## CaAl12O19 (P63/mmc), (10-10) surface
r2SCAN meta-GGA results
ionisation energy: 5.75 eV